We ran r²SCAN molecular dynamics on one impact of a neutral 15 eV Ar atom on chlorinated monoclinic HfO2(-111), with 2.3 terminal Cl and 6.9 bridging Cl per nm² (incident along the normal, aimed at a point 0.1 Å from the middle of the widest gap between the top atoms, on a line that passes 0.14 Å from O 0.6 Å below the top and 1.89 Å from Hf 0.1 Å below the top, slab at 0 K) (remark: not checked against measurements; one trajectory, not a mean) and found that its angle between the outgoing direction of the reflected Ar and the surface normal is 3 ° and its angle through which the reflected Ar projectile is deflected from its original direction is 177 °.